At the rev-vdW-DF2 level, Ru(dmpd)2 adsorbed on Ru(0001) precovered with 0.6 dmpd per nm² (1.59 nm² cell, dmpd: 2,4-dimethylpentadienyl) shows a minimum adsorbate–surface C–Ru distance of 2.16 angstrom, a minimum adsorbate–surface H–Ru distance of 2.01 angstrom, a longest Ru–C bond in the adsorbed species of 2.36 angstrom, a longest C-C bond length in the adsorbate of 1.52 angstrom and a longest C–H bond in the adsorbed species of 1.16 angstrom.